Computed values

PbGe2Si5 [No. 25], ε_[001] = +2.4%, uniaxial / GFN1-xTB (tight binding) / calculated band gap: 0.00 eV
Os2PuGe2 [No. 139] / PET-OMat-S (machine-learned potential) / bulk modulus: 150 GPa
Pb3H4Br2 [No. 164] / SevenNet-l3i5 (machine-learned potential) / lowest optical phonon at the zone centre (negative if imaginary): -428.7 cm⁻¹
Al2Fe5Cr [No. 139], ε_[001] = +2.4%, uniaxial / DFT-PBEsol / calculated band gap: 0.00 eV
B3AlN4 [No. 38] / DFT-r2SCAN / density: 3.404 g/cm³ / mean distance to the nearest neighbour: 1.601 Å / lattice constant a: 2.690 Å / lattice constant b: 5.419 Å / lattice constant c: 7.726 Å / mean distance from the N site to its 4 nearest neighbours: 1.662 Å
ZnMg2O3 [No. 139], -0.5% (100) biaxial strain / DFT (LDA) (remark: doubtful) / hole mass (harmonic mean over directions): 0.803 m_e
Hf2AuAl [I4/mmm] / DFT-PBEsol / elastic constant C13: 118.1 GPa / elastic constant C33: 213.7 GPa / elastic constant C44: 91.72 GPa / Poisson's ratio (Hill average): 0.357 / longitudinal speed of sound in a polycrystal: 3.838 km/s / transverse speed of sound in a polycrystal: 1.810 km/s
OsIn2 [Fddd] / DFT-r2SCAN / lowest optical phonon at the zone centre (negative if imaginary): 44.66 cm⁻¹
N [No. 71] / rev-vdW-DF2 / electron effective mass: 2.03 electron masses
Li2NaCs2Br5 [No. 1], ε_[100] = -3%, uniaxial / PBEsol+D3 / calculated band gap: 4.28 eV
GeMoSe3Te [No. 6] / DFT-HSE06 (remark: doubtful: it includes the strain energy of another functional's geometry) / formation energy: -0.14 eV per atom
Sn2NiAuCu [No. 156] / DFT-PBEsol / elastic constant C33: 222.9 GPa / elastic constant C44: 30.93 GPa / Poisson's ratio (Hill average): 0.357 / longitudinal speed of sound in a polycrystal: 3.954 km/s / transverse speed of sound in a polycrystal: 1.867 km/s / elastic Debye temperature: 241.6 K